Task: estimate the PET-OMAD-S (machine-learned potential) result for AgPd₆AuSn₄ (space group C2/m) (ε_biax = -1% in the (001) plane).
Answer: energy difference ΔE with respect to the unstrained lattice 0.729 meV per atom and mean in-plane stress (negative in compression) -0.684 GPa

Q: What does BLYP give for zinc-blende CuBr (uniaxial [110] strain of +0.8%)?
A: The lowest optical phonon frequency at Γ (imaginary shown as negative) is 104.2 cm⁻¹.